Computed values

aminated m-HfO2(001) (3.8 μ-NH2 nm⁻², 3.8 μ-OH nm⁻²), surface Hf atom (bonded to 5 O, and to O of the adsorbate; 1.2 Å below the adsorbate-free surface's top heavy atom) beside reacted O3 (split into HO2 (with H from the slab, on Hf) and H2NO (with NH2 from the slab, with no bond to the surface)), coverage 0.95 per nm² | r²SCAN ΔSCF on r²SCAN+rVV10 geometries (remark: its lab check passed, but had no case like this; the surface is metastable, as it has a lower form; other products may be lower; less sure for a transition metal in a compound) | Hf 4f7/2 CLS relative to the substrate component: -0.14 eV | initial-state term of ΔEB(Hf 4f7/2) relative to the substrate line: -0.26 eV | final-state term of ΔEB(Hf 4f7/2) relative to the substrate peak: 0.12 eV